Task: estimate the r²SCAN+rVV10 result for a Pca2_1 Hf0.5Zr0.5O2 (111) slab in vacuum (5 cation layers) ([001] polar axis, Hf and Zr on alternating atomic planes, HF adsorbed on both surfaces at 4 per 45 Å² each) (remark: not checked against measurements).
Answer: energy of the uncleaved crystal above the bulk monoclinic phase (space group P21/c) 38.7 meV per cation

Task: estimate the HSE06 on r²SCAN+rVV10 geometries result for a free-standing (100) film of 6 cation layers cut from non-polar orthorhombic (Pbcn) ZrO2 (indexed on a 5.0 × 5.6 × 5.2 Å cell, with 2 H2O taken up on each face per 29 Å² cell) (remark: not checked against measurements).
Answer: energy of the uncleaved crystal above the bulk monoclinic phase (space group P21/c) 112.1 meV per cation

Task: estimate the PBEsol on r²SCAN+rVV10 geometries result for a Pca2_1 HfO2 (111) slab in vacuum (8 cation layers) (c as the polar axis, lateral cell dimensions optimized, areas of the unrelaxed slab, no adsorbates) (remark: not checked against measurements).
Answer: energy of the uncleaved crystal above the bulk monoclinic phase (space group P21/c) 60.0 meV per cation and vacuum level difference between the polar faces (positive minus negative) -3.48 eV